LDA gives SnGePI (Pmn2$_1$, No. 31) a direction-averaged hole mass m$_h$ (harmonic mean) of 0.704 m₀.